Simulation summary

When β-Si3N4 is calculated with GFN1-xTB (tight binding), the relative energy E_rel (reference: Fd-3m structure) is -68.28 meV atom⁻¹.

When SnS2 in I-42d is calculated with PBE+D3(BJ)+SOC (remark: doubtful: it includes the strain energy of another functional's geometry), the relative energy E_rel (reference: Fd-3m structure) is 107.7 meV atom⁻¹.

We ran rigid-ion Morse (force field) on α-quartz GeO2 in P3221 and found that its relative energy E_rel (reference: Fd-3m structure) is -25.13 meV atom⁻¹.